DFT results

Compound  Space group  Case  Method  Remark  Result
orthorhombic YSc4AlN6  Pmmm  -  PET-OMAD-S+D3(BJ) (machine-learned potential)  -  volume per atom 11 A^3/atom
rhombohedral ordered Mg0.2Cd0.2Zn0.6Te  R3m  -  MACE-MPA-0+D3(BJ) (machine-learned potential)  -  volume per atom 31 A^3/atom
orthorhombic Ge2C  Imm2  -  TM  -  mean density of states in a window of roughly ±0.2 eV centred on EF 0.087 states/eV per atom
monoclinic In2GaP2As  C2  -  r2SCAN+D3(BJ)-ATM  doubtful: it includes the strain energy of another functional's geometry  formation energy referenced to the C222 phases of Ga3P2As and In3P2As 13.25 meV atom⁻¹
cubic VCo  Pm-3m  lattice fixed to that of VRu  TM  -  mean density of states in a window of roughly ±0.2 eV centred on EF 0.671 states/eV per atom; mean carrier speed at the Fermi energy 2.604 10⁵ m/s; spin polarization near EF 67.71 %; largest atomic spin magnetic moment 1.449 Bohr magnetons
AgIn2  Fm-3m  -  HISS  -  frequency of the lowest Γ-point optical mode (negative values denote imaginary frequencies) 99.92 cm^-1
orthorhombic Ru2PtNi  Cmmm  +1.6% (100) biaxial strain  r²SCAN  -  volume per atom 14 A^3/atom
tetragonal Ti3NbMoAl  I4/mmm  -  GGA-PBEsol  -  elastic constant C33 201.7 GPa; elastic constant C44 37.79 GPa; VRH Poisson's ratio 0.364; isotropic aggregate VP 5.669 km s⁻¹; polycrystalline transverse sound velocity 2.621 km s⁻¹; ΘD (elastic) 348.1 K
rhombohedral Ca2Mg3Al  R-3m  -  r2SCAN+D4  -  mean density of states in a window of roughly ±0.2 eV centred on EF 0.575 states/eV per atom
rhombohedral In5N2P2As  R3m  +1.6% (0001) biaxial strain  TASK  -  mean density of states in a window of roughly ±0.2 eV centred on EF 0.056 states/eV per atom
orthorhombic Sr2Cu  Pnnm  -  MS-PBEl  -  volume per atom 41 A^3/atom
monoclinic ordered WGe0.5Si1.5  C2  -  r²SCAN  -  formation enthalpy 0.0 eV/atom
tetragonal CaTi2Ir2  I4/mmm  -  HISS  -  volume per atom 19 A^3/atom
Ga7P2As3Sb2  R3m  -  HISS  -  me* 0.12 m_0
NiCuTe  F-43m  -3% biaxial strain in the (001) plane  LDA  -  volume per atom 16 A^3/atom
LaCu3  R-3m  -  r²SCAN  -  mean density of states in a window of roughly ±0.2 eV centred on EF 0.606 states/eV per atom; mean carrier speed at the Fermi energy 4.423 10⁵ m/s; direction-averaged Drude plasma frequency 4.638 eV; in-plane Drude plasma frequency 5.214 eV; Drude plasma frequency for light polarized along c 3.189 eV; direction-averaged ρλ 12.26 10⁻¹⁶ Ω m²